Crystal, Space group, Case, Theory, Remark, Result
MoN, Pnma, Mg on Mo's site, r²SCAN, "not checked against measurements; the perfect host can distort, which makes this less sure", solution energy (against bulk Mg and bulk Mo) -0.76 eV
hexagonal GaN, -, "Be incorporated on the Ga sublattice complexed with Mn incorporated on the Ga sublattice, charge -1, spin 2, about Cs symmetry, nucleus: Ga with 4 N at 1.93 to 1.95 Å, 3.19 Å from the atom with the most spin, mean of 2 alike", PBEsol on HSE06 geometries, the isotropic part lacks core polarization, isotropic ⁶⁹Ga hyperfine coupling a 15.1 MHz; axial ⁶⁹Ga hyperfine coupling b (A∥ = a + 2b) 0.86 MHz
diamond-cubic Ge, -, "Ga at a substitutional site complexed with a Li interstitial, ground-state configuration in each charge state", r²SCAN, -, "relaxation volume (charge 0) 7.5 Å³; slope of the formation energy with tensile biaxial strain in the (001) plane (charge 0) -44 meV/%; slope of the formation energy with tensile strain under uniaxial stress along [110] (charge 0, minimum over orientations) -23 meV/%; slope of the formation energy with tensile strain under uniaxial stress along [110] (charge 0, maximum over orientations) -19 meV/%"
hydrolysis of the Si–C bond of Si(CH₃)(OH)₂-CH₃ (a low-k organosilicate cluster model) in aqueous solution, -, "dissociative pathway, +3 explicit H2O, plain water", ωB97M-V/SMD//B3LYP-D4, this method missed its lab check, "Gibbs energy of the reactant complex relative to the separated reactants (25 °C) 12.0 kJ/mol; Gibbs energy of the first transition state relative to the separated reactants (Si-C breaks and 3 H transfers, 25 °C) 202.9 kJ/mol; Gibbs energy of the intermediate relative to the separated reactants (with the bond broken and nothing in its place, 25 °C) 112.5 kJ/mol; Gibbs energy of the product complex relative to the separated reactants (25 °C) -81.7 kJ/mol"
N₂H₄* → NH₂NH* + H* on Ru(0001) precovered with 2.9 CH₂CHCH₂/nm², -, simulation cell of 1.02 nm² in the surface plane, harmonic transition-state theory on r²SCAN+rVV10//rev-vdW-DF2, the same calculation in rev-vdW-DF2 missed its lab check on clean surfaces' barriers, "log10 of the forward rate constant in s⁻¹ (200 °C) 7.3; log10 of the forward rate constant in s⁻¹ (300 °C) 8.4; log10 of the forward rate constant in s⁻¹ (400 °C) 9.2; log10 of the backward rate constant in s⁻¹ (300 °C, per site at unit coverages) -0.8"
interstitial hydrogen in amorphous indium silicon oxide (In:Si = 14:1), -, model 1 (152 atoms/cell), HISS + transition-state theory with r²SCAN prefactors, "a learned potential made the glass; the activation energy is too high, to judge by measurements on In-Ga-Zn oxides", "log10 of the defect's diffusivity in cm²/s (charge +1, at 100 °C) -19.6; log10 of the defect's diffusivity in cm²/s (charge +1, at 200 °C) -15.7; log10 of the defect's diffusivity in cm²/s (charge +1, at 300 °C) -13.2; log10 of the defect's diffusivity in cm²/s (charge +1, at 400 °C) -11.4"
O vacancy in the interfacial region of orthorhombic HfO₂(100) on amorphous SiO₂, -, "at a depth of 1.8 Å inside the orthorhombic HfO₂, measured from interface 1, with 3 Hf nearest neighbours", r²SCAN, one site in one model; a metastable level in HSE06; the same calculation in HSE06 missed its lab check, transition level above valence band of orthorhombic HfO2 (+1/0) 3.23 eV; transition level above valence band of orthorhombic HfO2 (0/-1) 4.27 eV; transition level above valence band of orthorhombic HfO2 (-1/-2) 4.00 eV
"(Ga, V):ZrO₂, antipolar orthorhombic Pbca, Ga/(all cations) = 9.38%, V/(all cations) = 9.38%", -, "zero stress, one Zr₂₆Ga₃V₃O₆₄ special quasirandom structure (SQS)", HSE06 on r²SCAN+rVV10 geometries, not checked against measurements, theoretical band gap (counting any defect levels) 3.25 eV
amorphous HfO₂ bearing 6.7 OH groups per square nanometer, -, "C atom (bonded to 3 H and F) of intact adsorbed CH3F, at a coverage of 0.84/nm²", r²SCAN ΔSCF on r²SCAN+rVV10 geometries, "not checked against measurements; one small patch, and a learned potential made the glass", initial-state part of the C 1s shift (relative to C bonded to 3 H and F in gaseous CH3F) 0.53 eV
polar orthorhombic (Pca21) HfO2 with N on 1.56% of the anion sites and H on 1.56% of the anion sites, -, "stress-free, Hf32O62NH cell, uniform polarization reversal with oxygen crossing the cation planes, through Pbcm", GGA-PBEsol, not checked against measurements, "switching barrier 160.0 meV per formula unit; energy of the reversed state relative to the start, with the dopants left in place 4.9 meV per formula unit; spontaneous polarization (half the charge switched along c) 67.2 μC/cm²"
reaction Ti(N(CH3)2)2Cl2(g) + 2 Si3H8(g) → TiSi2(s) + 2 CH3NCH2(g) + 2 SiH3Cl(g) + 2 H2(g) + 2 SiH4(g), -, -, RPBE//rev-vdW-DF2, "this method missed its lab check, putting depositions too far uphill", electronic reaction energy 2.26 eV; reaction free energy with each gas at 1 bar (200 °C) -0.87 eV; reaction free energy with each gas at 1 bar (300 °C) -1.42 eV; reaction free energy with each gas at 1 bar (400 °C) -1.97 eV
shorted metal-ferroelectric-metal structure of Pca2_1 ZrO₂(001) with Mo(110) as top and bottom electrodes, -, "8 cation planes, bcc Mo electrodes strained to the film, abrupt interfaces, single domain, P relative to cubic fluorite, top interface with 1/2 O removed and 1/2 N added per outermost cation, P pointing toward the top interface", LDA on r²SCAN+rVV10 geometries, not checked against measurements; includes any change in the interface's reconstruction, "energy change from the stoichiometric interface (relative to O2 and N2 at 0 K, uncorrected) 1.86 eV per O replaced"
dimerized silicon (100)-(2×1) with one Si–H bond per dimer atom, -, "reaction Si-H* + Pt(acac)2 → Si-Pt(acac)* + Hacac (ligand exchange on a hydrogen-ended surface), periodic cell with a 1.18 nm² cross section", transition-state theory on r²SCAN+rVV10, not checked against measurements; a higher saddle may lie on the way; crowded by its periodic images, "log10 of the rate constant of crossing the barrier in s⁻¹ (from the adsorbed state, 100 °C) -1.8; log10 of the rate constant of crossing the barrier in s⁻¹ (from the adsorbed state, 200 °C) 1.3; log10 of the rate constant of crossing the barrier in s⁻¹ (from the adsorbed state, 300 °C) 3.3; log10 of the rate constant of crossing the barrier in s⁻¹ (from the adsorbed state, 400 °C) 4.7"
polar o-HfO₂ co-doped with cation-site Al (6.25%) and anion-site H (3.12%), -, "zero stress, single Hf₃₀Al₂O₆₂H₂ SQS, single domain, axis 1 ∥ long axis, axis 3 ∥ P (fluorite reference)", GGA-PBEsol, not checked against measurements, piezoelectric constant e33 -1.65 C/m²; piezoelectric constant e31 -1.76 C/m²; piezoelectric constant e32 -1.53 C/m²; piezoelectric constant e15 -0.31 C/m²; piezoelectric constant e24 0.66 C/m²
F/Al(111) at a coverage of 7.3 atoms/nm², -, "recoil ejection of F from the surface, outward normal impulse on an outermost fluorine atom bound to 1 surface aluminum atom, 0.83 nm² simulation cell at 0 K", r²SCAN molecular dynamics, this method missed its lab check on differences between elements' cohesive energies, threshold recoil energy 8.17 eV; ratio of the threshold recoil energy to the frozen-atom removal energy 1.17
HfZrO4, Pc, "C on O's site next to Ti on Hf's site, polar orthorhombic phase, Hf and Zr in alternate (001) planes, charge +1, spin 1/2, on the O site with 2 Hf and 1 Zr at a mean 2.11 Å, about C1 symmetry, nucleus: O with 2 Hf at 2.12 to 2.24 Å and 2 Zr at 2.15 to 2.24 Å, 4.75 Å from the atom with the most spin", DD-PBE0 on HSE06 geometries, this charge is never the stable one, isotropic ¹⁷O hyperfine coupling a -7.69 MHz; axial ¹⁷O hyperfine coupling b (A∥ = a + 2b) -1.39 MHz; quadrupole coupling eQVzz/h of ¹⁷O -1.46 MHz; net spin on the atom (in its Voronoi cell) 0.009 electrons
gas-phase silylation Ni(tmeda)Cl2 + SiHCl3 → Ni(SiCl3)(tmeda)Cl + HCl, -, tmeda: tetramethylethylenediamine, PBE0-D3(BJ)//ωB97X-D3(BJ), not checked against measurements; a ground state's spin is unsure, reaction enthalpy at 298 K 81.8 kJ/mol
bare Cu2O(111), -, "O atom (bonded to H and C, and to Cu of the surface; donating an H bond to O) of intact adsorbed EtOH, coverage 0.81 per nm²", HSE06 ΔSCF on r²SCAN+rVV10 geometries, "its lab check passed, but had no case like this; another termination may be more stable; the surface is metastable, as it has a lower form; includes a rearrangement of the slab", "core-level O 1s binding energy (from the vacuum level of the adsorbate-free surface, calibrated to one measured line) 538.72 eV; core-level O 1s binding-energy shift (relative to the substrate's own line) 3.05 eV"
gas-phase dissociation Hf(OMe)3(SMe)⁺ → Hf(OMe)3 + SMe⁺ (rearranged), -, -, ωB97M-V//ωB97X-D3(BJ), not checked against measurements, dissociation energy at 0 K 3.75 eV
interstitial O defect in the near-interface region of a SiO₂/4H-SiC(11̄00) stack, -, "depth 0.1 Å in amorphous SiO₂ measured from interface 2, bonds to 1 C and 2 Si in the +2 charge state and to 2 Si in the -2 state", HSE, one site in one model; this method missed its lab check, transition level above valence band of 4H-SiC (+2/+1) 0.28 eV; transition level below conduction band of 4H-SiC (+2/+1) 2.86 eV; transition level above valence band of amorphous SiO2 (+2/+1) 2.77 eV; transition level below conduction band of amorphous SiO2 (+2/+1) 4.70 eV; transition level above valence band of 4H-SiC (+1/0) 0.99 eV; transition level below conduction band of 4H-SiC (+1/0) 2.14 eV
a Si dangling bond (backed by three N) with added SH near the interface of Si3N4 on the polar faces of GaN, -, "5.1 Å into the amorphous Si3N4 from interface 2, the N face, (000-1), of GaN against Si3N4", HISS, "one site in one model; the site was built around H, so may be tight; a lower structure may be missing; not checked against measurements", binding energy (positive if bound) relative to a free SH radical (charge 0 before and after) 2.43 eV; binding energy (positive if bound) relative to a free SH radical (Fermi level at the CBM of GaN) 1.85 eV
WSi2, I4/mmm, "Sc migration by the vacancy mechanism, on W's site, paired with a vacancy of W", r²SCAN, this method missed its lab check; may not be converged with the cell's size; an upper bound, activation energy of diffusion at a fixed vacancy concentration 6.74 eV
"initially bare α-quartz SiO2(0001), closed by siloxane bridges, after replacing 0.7 O per nm² by S", -, lateral cell area of 1.44 nm², r²SCAN+rVV10, from a provisional projection, mean S-Si ICOHP (added S bonded to 2 Si) -7.64 eV; mean S-Si bond order ICOBI (added S bonded to 2 Si) 0.94
"IrF₆/IrAl(110) adsorption system (Al/Ir-terminated, 6.8 CH₃/nm² preadsorbed)", -, simulation cell of 1.02 nm² in the surface plane, RPBE//rev-vdW-DF2, the same calculation in rev-vdW-DF2 missed its lab check on clean surfaces; an adsorbed state may be short-lived; the surface itself rearranges; it may split as it lands, change in adsorption energy from the clean surface (positive if weaker) 1.06 eV
CH₂OH* → HCHO* + H* on θ-CuAl₂(101) (Al/Cu-terminated), -, -, harmonic transition-state theory on optB88-vdW//rev-vdW-DF2, the same calculation in rev-vdW-DF2 missed its lab check on barriers, "log10 of the forward rate constant in s⁻¹ (200 °C) 8.0; log10 of the forward rate constant in s⁻¹ (300 °C) 8.8; log10 of the forward rate constant in s⁻¹ (400 °C) 9.4; log10 of the backward rate constant in s⁻¹ (300 °C, per site at unit coverages) 3.2"
interstitial hydrogen in amorphous indium hafnium oxide (In:Hf = 5:1), -, "in charge state -1, bonded as H–O(In)3 with O–In distances 2.16, 2.36, 2.43 Å, next O 1.83 Å from H", r²SCAN, a learned potential made the glass; this method's wavenumbers just missed their lab check, harmonic O-H stretch wavenumber 3185 cm-1; O-H bond length 0.991 Å; Bader charge of H 0.58 e
fourth transition state in the aqueous cleavage of the Ge-O bond of GeF3-OSi(OH)3 (a cluster model of a silicate of Ge) by F⁻, -, "3 further explicit waters, etchant at 1 mol/L, associative path; at this point: Ge-O breaks", ωB97M-V/SMD//B3LYP-D4, -, Ge-O Wiberg bond order (bond to the leaving group) 0.07; intrinsic atomic orbital charge on the central Ge 1.89 e; intrinsic atomic orbital charge on the leaving O -0.92 e
a shorted capacitor of wurtzite ZnO (0001) between W-ended WN(0001) electrodes, -, "8 cation planes thick, NiAs-type WN strained to fit the film, single domain, at the interface that the polarization points toward", r²SCAN+rVV10, not checked against measurements; an interface reacted; the film reconstructed here, areal density of contacts from the film's O to the electrode's W 11.1 per nm²; shortest length of contacts from the film's O to the electrode's W 2.05 Å; mean length of contacts from the film's O to the electrode's W 2.06 Å; areal density of contacts from the film's Zn to the electrode's W 33.3 per nm²; shortest length of contacts from the film's Zn to the electrode's W 2.71 Å; mean length of contacts from the film's Zn to the electrode's W 2.78 Å
pristine β-Si₃N₄(0001), -, "surface N atom (bonded to H and 2 Si; 0.3 Å below the adsorbate-free surface's top heavy atom; one of 2 alike) beside reacted SiH3(NiPr2) (split into C6H14NSi (on N and Si), H (on Si) and 2 × H (on N)), at a coverage of 0.67/nm²", HSE06 ΔSCF on r²SCAN+rVV10 geometries, "its lab check passed, but had no case like this; the surface is metastable, as it has a lower form; other products may be lower", "core-level N 1s binding energy (from the vacuum level of the adsorbate-free surface, calibrated to one measured line) 403.16 eV; core-level N 1s binding-energy shift (relative to the substrate's own line) 0.50 eV"
amorphous In-Ga-Zn oxide (In:Ga:Zn = 1:3:2), -, "Zn atom (bonded to 4 O and 1 H; to 4 O without the defect; 1.53 Å from the defect) at an O vacancy holding two H (charge +2; as one H on metal and a hydroxyl; the missing O was bonded to 2 Ga and 2 Zn; nearest metals Zn at 1.5 Å, Ga at 1.9 Å, Zn at 2.2 Å, Ga at 2.3 Å and Ga at 3.3 Å)", r²SCAN, such values missed their lab check; a learned potential made the glass, quadrupole coupling C_Q of ⁶⁷Zn -19.4 MHz; field-gradient asymmetry η 0.61
cubic BN (F-43m) with Si on 1.56% of the N sites (1.3×10²¹ cm⁻³), -, "periodic array of neutral dopants, at the undoped r2SCAN lattice, site symmetry 3m, no spin-orbit coupling", LAK on r²SCAN geometries, "not checked against measurements; another form is close in energy, and other methods may prefer it", theoretical mean energy of the second-lowest minority-spin Si p level in the gap (above the valence band edge) 2.70 eV; theoretical bottom of the second-lowest minority-spin Si p level in the gap (above the valence band edge) 2.56 eV; theoretical top of the second-lowest minority-spin Si p level in the gap (above the valence band edge) 2.91 eV; filling of the second-lowest minority-spin Si p level in the gap 0.0 %; share on Si of the second-lowest minority-spin Si p level in the gap 27 %
"interfacial Fe in the Mo(110)/SiO₂(0001) coincidence interface (crystalline SiO₂, α-quartz structure, O-terminated)", -, "substituting on the most compressed Mo site, one solute atom per 1.19 nm², matched at 17:6 surface cells, rotated by 4.7°, SiO₂ strained by -0.9% and -4.3%", r²SCAN, "not checked against measurements; an idealized interface, with no sites tried inside the SiO2; the partner has distorted", segregation energy from a substitutional site in bulk Mo (negative if bound) -0.12 eV